## a (10-11) grain boundary in Ru with its tight atom taken out
LDA (CP2K, on a learned potential's structure) results
specific resistance: 0.5582 fΩ m²